Computed values

We ran rev-vdW-DF2 on the H-transfer step from adsorbed CH3C to the Ru(10-15) surface, CH3C* → CH2C* + H* (remark: not checked against measurements) and found that its reaction energy E_rxn, non-interacting separate adsorbates is -0.45 eV.
When the gas-phase dissociative ionization e⁻ + SnH3F → SnH3⁺ + F + 2 e⁻ is calculated with CCSD(T)//ωB97X-D3(BJ) (remark: not checked against measurements), the thermochemical threshold Eth(0 K) is 12.67 eV.
When polar orthorhombic (Pca21) Hf0.5Zr0.5O2 with Ga on 6.25% of the cation sites and compensating vacancies on 1.56% of the O sites ((111) film at 0% biaxial strain, one quasi-random Hf15Zr15Ga2O63 cell, uniform polarization reversal with the polar and spacer layers swapping roles) is calculated with r2SCAN (remark: not checked against measurements), the energy barrier to polarisation reversal, ΔEb is 41.3 meV per formula unit, the ΔE between final and initial polarization states, E_final − E_initial, with dopants kept on their original sites is 20.0 meV per formula unit and the Ps = ΔP/2 along the c axis is 42.6 μC cm⁻².
When a free-standing (001) film of 6 cation layers cut from polar orthorhombic (Pca21) HfO2 (polar axis c, 1×2 cell, with 2 × (OH⁻ added on the positive face and H⁺ added on the negative face), doped with 2 La for Hf and 1 O vacancy per 52 Å² cell, dopants in the outermost cation layer at the polarization's negative face) is calculated with one-shot HSE06 on r2SCAN+rVV10 orbitals and geometries (remark: the same calculation in r2SCAN+rVV10 missed its lab check; includes a lasting rearrangement of the host; the doped film is only metastable with the dopants in the middle), the seg. energy w.r.t. mid-film (negative means favorable) is -0.963 eV per La.
We ran r2SCAN on a Zn atom (bonded to 4 O; 3.36 Å from the defect) at an O vacancy holding one H (charge +1; as H on metal; the missing O was bonded to 2 In and 1 Zn; nearest metals Zn at 1.8 Å, In at 2.1 Å, In at 2.1 Å, Ga at 3.3 Å and Zn at 3.5 Å) in InGaZnO4 (amorphous, quench rate = 3 K/ps) (remark: not checked against measurements; a learned potential made the glass; without the cell's charged background, about 0.2 eV higher per unit of positive charge; with the core hole its sign may differ) and found that its Zn 1s XPS binding energy shift (initial-state approximation) referenced to the mean of all Zn sites in the defect-free film is 0.65 eV and its Zn 1s binding energy shift in the initial-state approximation, relative to the same atom without the defect is 0.10 eV.
When gaseous GaMe(NH2)2 (name: diamido(methyl)gallium) is calculated with ωB97M-V//ωB97X-D3(BJ) (remark: not checked against measurements), the IP_ad is 8.66 eV.
When the surface reaction CHCHCHCHCHCH_ads → CHCHCHCH_ads + C2H2_ads over Mo(110) is calculated with rev-vdW-DF2 (remark: this method missed its lab check), the ETS − EIS, with the adsorbed reactant as initial state is 0.48 eV.
We ran BEEF-vdW on rescaled rev-vdW-DF2 geometries on a subsurface H interstitial in Al3Sc(111) (Al/Sc termination) (1.1 H atoms/nm², most stable site 2.15 to 4.3 Å deep) (remark: the same calculation in rev-vdW-DF2 missed its lab check on pure metals) and found that its H solution energy relative to half a gas-phase H2 molecule (negative if exothermic) is 0.62 eV and its ΔE vs. H(ads) is 0.96 eV.
When H loss from adsorbed Si3H8 to give SiH3SiHSiH3* and H* on the Ni/Si termination of NiSi(111) in the presence of preadsorbed Si (2.6 atoms nm⁻²) (1.16 nm² cell) is calculated with harmonic transition-state theory on rev-vdW-DF2 (remark: this method missed its lab check on clean surfaces' barriers), the log10(kf/s⁻¹) at 200 °C is 9.9, the log10(kf/s⁻¹) at 300 °C is 10.2, the log10(kf/s⁻¹) at 400 °C is 10.4, the log10 of the reverse rate constant in s⁻¹ at 300 °C, per site at unit coverages is 3.7 and the log10 of the reactive sticking coefficient at 300 °C is -1.9.
When the gas-phase reaction Mo(OMe)5 → MoH(OMe)4 + HCHO is calculated with ωB97M-V//PBE0-D3(BJ) (remark: not checked against measurements; the saddle lies below the separated products), the ΔH‡ (298 K), one step is 183.0 kJ/mol, the Gibbs activation energy of the one-step reaction at 298 K and 1 bar is 185 kJ/mol, the Gibbs activation energy of the one-step reaction at 500 K and 1 bar is 185 kJ/mol and the Gibbs activation energy of the one-step reaction at 700 K and 1 bar is 186 kJ/mol.
When Hf in place of one Rh atom 4.0 Å below the Rh(110) surface is calculated with BEEF-vdW on rescaled rev-vdW-DF2 geometries (remark: the same calculation in rev-vdW-DF2 missed its lab check on pure metals), the substitution energy of Hf for Rh relative to bulk Hf and bulk Rh is -2.68 eV and the energy change on moving the impurity to this site from an equivalent site 5.2 Å below the surface is -0.11 eV.
When an O vacancy near the interface of Al2SiO5 on GaN(0001) (5.0 Å into the amorphous Al2SiO5 from interface 1, the Ga face, (0001), of GaN against Al2SiO5, total charge +1, reaction: H in the O vacancy → the vacancy + H on a nearby anion) is calculated with r2SCAN + transition-state theory with a kT/h prefactor (remark: one path at one site in one model; the products have a lower arrangement; not checked against measurements), the log10(k_rev/s⁻¹) with zero-point energy correction at 125 °C is 8.3 and the log10(k_rev/s⁻¹) with zero-point energy correction at 400 °C is 10.4.
When the reaction H* + H* → H2(g) (recombinative desorption) at the two atoms of one dimer (In-H and P-H) on otherwise bare InP(001)(2×4) mixed-dimer surface (2.77 nm² cell) is calculated with RPBE//r2SCAN+rVV10 (remark: not checked against measurements), the overall reaction energy, products separated is 0.10 eV, the energy change of reaction up to the adsorbed products is 0.12 eV and the ΔE_des of the gaseous product is -0.02 eV.
When an N dangling bond (backed by two Si) near the interface of Si3N4 on the polar faces of Al0.25Ga0.75N (3.3 Å into the amorphous Si3N4 from interface 2, the N face, (000-1), of Al0.25Ga0.75N against Si3N4, total charge 0, reaction: N• + H2 → N-H + H) is calculated with r2SCAN+rVV10 (remark: one path at one site in one model; the released atom ends up bonded, not free; the reactants have a lower arrangement; not checked against measurements), the initial-state energy, EIS, with the lone neutral dangling bond and H2 in the gas phase as the energy zero is 0.47 eV.
We ran optB86b-vdW on r2SCAN geometries on dissolved Zn in ZrN (Fm-3m) (rich limits set by the pure elements or spontaneous vacancies, ignoring other compounds) (remark: not checked against measurements) and found that its activation energy for interstitial diffusion at equilibrium under Zr-rich conditions, referenced to the most stable site is 6.79 eV and its activation energy for interstitial diffusion at equilibrium under N-rich conditions, referenced to the most stable site is 9.17 eV.
When the gas-phase reaction [VF4]2 → 2 VF4 is calculated with PBE0-D3(BJ) (remark: not checked against measurements; a ground state's spin is unsure), the dissociation enthalpy ΔH at 298 K is 35.5 kJ/mol and the entropy of reaction at 298 K and 1 bar is 188 J/(mol K).
When a C atom (in CH3S; bonded to 3 H and S) of reacted MeSH (split into CH3S (on Ru) and H (on Ru)) on clean (110)-oriented RuAl surface (coverage 1.00 per nm²) is calculated with PBEsol ΔSCF on r2SCAN+rVV10 geometries (remark: not checked against measurements; other products may be lower), the core-level C 1s binding-energy shift (relative to C bonded to 3 H and S in gaseous MeSH, after adding the adsorbate-free surface's work function) is -2.38 eV.
We ran rev-vdW-DF2 on substitutional Cu at a lattice site 5.2 Å below the ferromagnetic Ni(100) surface (remark: this method missed its lab check on pure metals) and found that its substitution energy ΔE_sub (Cu source: solid Cu, Ni sink: bulk ferromagnetic Ni) is 0.15 eV.
We ran rev-vdW-DF2//r2SCAN+rVV10 on MoCl5 adsorbed on a full inhibitor layer of phenylphosphonic acid (bound by PhPO3H2 + OH* → PC6H6O3* + H2O; 3.4 per nm²) on amorphous SiO2 with 4.1 OH/nm² (1.45 nm² cell) (remark: not checked against measurements; one patch of a glass that a learned potential made; the slab has a lower form) and found that its molecular adsorption energy, E(surface + molecule) − E(surface) − E(molecule) is -0.54 eV.
We ran ωB97M-V without VV10//ωB97X-D3(BJ) on gaseous GeO(OH)2 (name: dihydroxooxogermanium) (remark: not checked against measurements) and found that its α_iso (static, electronic) is 5.98 Å³.
We ran ωB97M-V//ωB97X-D3(BJ) on the gas-phase dissociation Ga(vinyl) → Ga + C2H3 (remark: not checked against measurements) and found that its bond dissociation energy at 0 K is 3.03 eV.
We ran LAK + Boltzmann transport with a constant mean free path on β-BW (r2SCAN structure, axes c < a < b) (remark: not checked against measurements) and found that its orbital MR (B ⊥ I, Bλ = 100 T nm, three-axis average) is 0.82 %, its orbital MR (B ⊥ I, Bλ = 1000 T nm, three-axis average) is 25 %, its orbital Δρ/ρ (B ∥ I, three-axis average, Bℓ = 100 T nm) is 0.45 % and its orbital Δρ/ρ (B ∥ I, three-axis average, Bℓ = 1000 T nm) is 14 %.
We ran transition-state theory on rev-vdW-DF2//r2SCAN+rVV10 on HfCl4 adsorbed on a full inhibitor layer of bis(dimethylamino)dimethylsilane (bound by SiMe2(NMe2)2 + H* → SiC4H12N* + C2H7N; 2.3 per nm²) on m-ZrO2(-111) hydroxylated with 4.5 bridging OH nm⁻² (1.33 nm² cell, gas at 10 Pa) (remark: not checked against measurements; the reference layer relaxed to a lower form; with estimated vibrations) and found that its lg θeq for molecular adsorption at 250 °C, with no reactions considered is -10.5.
When the etch step *HfF4 + *O + HF(g) + HF(g) → *HfF4-F + *O-H + HF(g) (HF splitting its H-F bond over HfF4 and O, with a second HF as the proton's relay) on amorphous HfO2 with 6.7×10¹⁴ F atoms/cm² (at a site where one Hf atom starts bonded to O at 1.96, O at 2.03, O at 2.03, F at 2.16, F at 2.18, F at 2.25, F at 2.43 Å, 1.19 nm² cell) is calculated with ωB97M-V//r2SCAN+rVV10 (remark: not checked against measurements; one patch of a glass that a learned potential made; one site of one small amorphous model; the surface is metastable, as it has a lower form), the E_coads of both molecules before reaction (negative if bound) is -1.61 eV.
We ran r2SCAN (VASP) on interstitial Cr at the (111) extrinsic stacking fault in Ge (Fd-3m) (charge +1) and found that its q_Bader(Cr) at the lowest-energy site in or beside the fault is 0.8 e, its distance from Cr to its nearest Ge neighbor at the most energetically favorable site within or next to the fault is 2.685 Å, its QTAIM charge of Cr at a site remote from the fault is 0.7 e and its shortest Cr–Ge bond length far from the fault is 2.578 Å.
We ran PBEsol ΔSCF on r2SCAN+rVV10 geometries on a C atom (in a molecule with no bond to the surface; bonded to 2 O and C) of intact adsorbed acetic acid on β-Si3N4(0001) surface with 6.0 NH2 and 6.0 NH groups per nm² (coverage 0.67 per nm²) (remark: not checked against measurements; less sure, as electrons probably drifted into a level that the hole pulls down) and found that its C 1s core-level shift (CLS) from the line of C with bonds to 2 O and to C in gas-phase AcOH is -2.40 eV.
We ran LAK + Landauer transport on the Σ3 (55-4)/(-1-18)[1-10] asymmetric tilt grain boundary in fcc Cu (remark: the same calculation in r2SCAN missed its lab check) and found that its RA is 0.121 fΩ m², its mean probability of electron backscattering at the interface is 11.9 % and its conductance per area from the Landauer formula is 0.9841 ×10¹⁵ S/m².
When the gas-phase reaction TiCl3(Me-amd) → TiCl3 + Me-amd (Me-amd: N,N'-dimethylacetamidinato) is calculated with a collision-limit estimate on r2SCAN-D4//PBE0-D3(BJ) (remark: not checked against measurements), the upper-bound log10 k(p→∞) at 200 °C, with k in s⁻¹ is -19.5, the upper-bound log10 k(p→∞) at 300 °C, with k in s⁻¹ is -12.8 and the upper-bound log10 k(p→∞) at 400 °C, with k in s⁻¹ is -8.0.
When the aqueous cleavage of the Si-Si bond of SiH2-SiH2 in the ring SiH2(SiH2)5 (a cluster model of amorphous silicon) by water (3 further explicit waters, in pure water, associative path) is calculated with ωB97M-V/SMD//B3LYP-D4 (remark: this method missed its lab check), the Δ‡G at 25 °C (greatest increase from the reactants or any preceding local minimum) is 130.2 kJ/mol and the log10 of the Eyring rate constant per bond (s⁻¹) in pure water at 25 °C is -10.0.
When monoclinic P21/c ZrO2 co-doped with Ga (6.25%) and Ta (6.25%) on the cation sublattice (stress-free, one quasi-random Zr28Ga2Ta2O64 cell) is calculated with HSE06, the average clamped static dielectric constant is 19.8, the smallest principal value of εr^S (static) is 16.6, the intermediate principal component of the static permittivity tensor (clamped) is 20.5 and the highest principal component of the static clamped-strain permittivity is 22.2.
When an In atom (with a share of the trapped electrons; neighbours O at 2.12, 2.17, 2.26 and 2.37 Å; nearest metal In at 2.77 Å; 2.68 Å from the defect) at interstitial H (charge -1; as a hydroxyl; nearest metals Ga at 2.3 Å, Ga at 2.5 Å, In at 2.7 Å, Ga at 2.9 Å and In at 3.1 Å) in a-InGaO (In:Ga = 1:2) is calculated with r2SCAN (remark: such values missed their lab check, which had only other elements; a learned potential made the glass; metals trap two of the electrons, and in HSE06 such forms are almost never as stable as charge +1), the C_Q(¹¹⁵In) is 261 MHz and the EFG asymmetry parameter η is 0.48.
When zinc blende AlN with Sc on 50% of the cation sites (stress-free, one quasi-random Al24Sc24N48 cell) is calculated with PBEsol, the a-axis lattice parameter is 4.610 Å.